Calculated properties

DFT (PBEsol) gives P_Te (8-fold site) in Co2Y7Te2 [Imm2] (1/6 substitution) a density of states within about 0.4 eV of the Fermi level of 0.921 states/eV per atom. r2SCAN-L predicts that Se_P in Zr5P2S4 [R-3m] (1/6 substitution) has a density of states within about 0.4 eV of the Fermi level of 0.377 states/eV per atom.